Calculated properties

Calculations on gaseous Ta(NH2)4 (name: tetraamidotantalum) with binary-encounter-Bethe (BEB) theory on G0W0 levels//ωB97X-D3(BJ) (remark: not checked against measurements) yield a total electron-impact ionization cross section at 8 eV of 0.607 Å², a total electron-impact ionization cross section at 10 eV of 1.30 Å², a total electron-impact ionization cross section at 12 eV of 2.63 Å², a total electron-impact ionization cross section at 15 eV of 4.92 Å², a total electron-impact ionization cross section at 20 eV of 8.85 Å² and a total electron-impact ionization cross section at 30 eV of 13.9 Å².